Calculated properties

crystal	symmetry	functional	computed energy gap [eV]
BrI3Nb	Cm, #8	HSE06	1.35